Task: estimate the rev-vdW-DF2 result for trigonal ordered VS1.5Se0.5 (P3m1).
Answer: density of states within about 0.2 eV of the Fermi energy 0.623 states/eV per atom, spin polarisation in the vicinity of the Fermi level -33.45 % and maximum site-projected spin moment 0.692 μB

Task: estimate the r2SCAN-L result for trigonal NbMo2S3Se3 (P3m1) (-1% uniaxial strain along [1-100]).
Answer: density of states within about 0.2 eV of the Fermi energy 0.320 states/eV per atom

Q: What does r2SCAN+D3(BJ) give for CHN5O3 (Cc) (-2.4% uniaxial strain along [001], other dimensions held)?
A: The strain energy per atom is 0.581 meV atom⁻¹ and the σ_uniaxial (tensile > 0) is -0.750 GPa.

Task: estimate the G0W0+BSE result for tetragonal In2PbF4 (I4/mmm).
Answer: reflectance (589 nm) 21.60 % and n(589 nm) 2.737

Q: What does PBEsol give for orthorhombic ordered Si1.5Ge0.5C (Cmc21) (+0.5% uniaxial strain along [100])?
A: The CBM effective mass is 0.30 m_0.

Q: What does HSE06 give for Pb2Zn2S3Te (R3m)?
A: The enthalpy of formation is -0.5 eV atom⁻¹.

Task: estimate the PBEsol result for tetragonal Cs2Ba2PAs (P4mm).
Answer: strong-absorption edge at α = 10 × 10⁴ cm⁻¹ 1.845 eV, reflectance (589 nm) 35.89 %, n(589 nm) 3.746, Im(ñ) at 589 nm 0.921, Im(ñ) at 193 nm 1.089 and softest optical mode frequency at q = 0 (negative if unstable) 20.85 cm^-1

Q: What does PBEsol give for CaBiSe2Br (C2/m) (+1.5% biaxial strain in the (001) plane)?
A: The V/N is 30 Å³/atom.

Q: What does PBEsol give for Mg3TiRh4 (P4/mmm) (+2.4% uniaxial strain along [001]) (remark: doubtful)?
A: The strain energy per atom is 2.904 meV atom⁻¹.

Q: What does TASK give for orthorhombic Pb3SnSe3Te (Amm2) (-1% biaxial strain in the (001) plane)?
A: The strong-absorption edge at α = 10 × 10⁴ cm⁻¹ is 1.784 eV, the reflectance (589 nm) is 46.60 %, the n(589 nm) is 5.008, the Im(ñ) at 589 nm is 1.191, the n(193 nm) is 0.700 and the Im(ñ) at 193 nm is 1.648.

Task: estimate the PBEsol result for rhombohedral Ta2Si5C7 (R3m).
Answer: V/N 11 Å³/atom

Task: estimate the rVV10 result for monoclinic C10H6Ga2F4N4 (C2/m) (+1.5% uniaxial strain along [001]).
Answer: CBM effective mass 2.29 m_0